Simulation summary

At the r2SCAN+rVV10 level, one C atom on free-standing graphene with a divacancy rebuilt as three pentagons and three heptagons (at the top of the permeation barrier) (remark: bonds of the sheet break open; changing places with one of the sheet's atoms may be far easier) shows a highest harmonic wavenumber of the guest with the sheet frozen of 1544 cm-1, a harmonic frequency of the adsorbate's 2nd highest mode (frozen substrate) of 887 cm-1 and a 3rd highest harmonic vibrational frequency of the guest (sheet fixed) of 212 cm-1.
According to r2SCAN+rVV10, one H atom on free-standing graphene with a divacancy rebuilt as three pentagons and three heptagons (at the top of the permeation barrier) (remark: bonds of the sheet break open) has a highest harmonic wavenumber of the guest with the sheet frozen of 2536 cm-1, a harmonic frequency of the adsorbate's 2nd highest mode (frozen substrate) of 1517 cm-1 and a 3rd highest normal-mode wavenumber of the guest with the substrate frozen, imaginary modes negative of -883 cm-1.
At the r2SCAN+rVV10 level, one N atom on free-standing monolayer h-BN with a four-atom hole (one N and its three neighbours) whose 6 rim atoms are replaced by O (as landed) (remark: within the noise) shows a highest harmonic wavenumber of the guest with the sheet frozen of 59 cm-1, a harmonic frequency of the adsorbate's 2nd highest mode (frozen substrate) of 19 cm-1 and a 3rd highest normal-mode wavenumber of the guest with the substrate frozen, imaginary modes negative of -48 cm-1.
According to r2SCAN+rVV10, one S atom on free-standing monolayer h-BN with a four-atom hole (one B and its three neighbours) (where it lands) has a highest harmonic wavenumber of the guest with the sheet frozen of 456 cm-1, a harmonic frequency of the adsorbate's 2nd highest mode (frozen substrate) of 440 cm-1 and a 3rd highest harmonic vibrational frequency of the guest (sheet fixed) of 174 cm-1.